Calculated properties

| formula | system | functional | remark | result |
|---|---|---|---|---|
| pristine GaAs(001) c(4×4)β | reaction Sb(CH3)3(g) → Sb(CH3)2* + CH3* (dissociative adsorption) at the two atoms of one dimer (bare As and bare As), dimer located midway along its block, lateral cell area 1.28 nm² | r²SCAN+rVV10 | this method missed its lab check on barriers; one fragment hasn't reached its own site; other bonds change too | reverse barrier 1.50 eV |
| amorphous In-Zn-O with In:Zn = 1:3 | O atom (bonded to 2 In and 2 Zn; 3.73 Å from the defect) at interstitial H (charge -1; as H on metal; nearest metals Zn at 1.6 Å, Zn at 2.4 Å, Zn at 2.4 Å, Zn at 2.7 Å and Zn at 3.2 Å) | HSE06 on r²SCAN geometries | such values missed their lab check; a learned potential made the glass; usually not the lowest form at this charge; includes a lasting rearrangement of the glass | quadrupole coupling C_Q of ¹⁷O -2.53 MHz |
| reaction Mo(CH2CHCH2)Cp(CO)2* → Mo(CH2CHCH2)Cp(CO)* + CO* on Mo(111) | - | harmonic transition-state theory on optB88-vdW//rev-vdW-DF2 | the same calculation in rev-vdW-DF2 missed its lab check on barriers | log10 of the forward rate constant in s⁻¹ (200 °C) 8.2; log10 of the forward rate constant in s⁻¹ (300 °C) 9.1; log10 of the forward rate constant in s⁻¹ (400 °C) 9.7; log10 of the reaction probability per collision from the gas (300 °C) 0.0 |
| In$_{0.25}$Ga$_{0.75}$N (10$\bar{1}$0) surface, otherwise clean | reaction NH3(g) + CH3* → NH2* + CH4(g) (exchange with a surface group; the molecule's H atom bonds to the surface group's C atom, and the rest of the molecule stays on the surface) at a surface Ga atom, with an H-terminated N neighbour, 1.39 nm² supercell | RPBE//r²SCAN+rVV10 | not checked against measurements; a higher saddle may lie on the way; one random arrangement of the alloy; the barrier may be largely the molecule's release from another site; the saddle covers only a later part of the step; the saddle covers only part of the step | reverse barrier (from the adsorbed products) 0.81 eV |